Computed values

am-InGaZnO4, O atom (bonded to 1 In and 3 Ga; 2.56 Å from the defect) at interstitial H (charge -1; as H on metal; nearest metals In at 1.8 Å, In at 1.8 Å, Ga at 2.7 Å, Ga at 3.1 Å and In at 3.2 Å) / LAK on r²SCAN geometries (remark: such values missed their lab check; a learned potential made the glass; usually not the lowest form at this charge) / ¹⁷O NMR quadrupolar coupling parameter C_Q: 1.82 MHz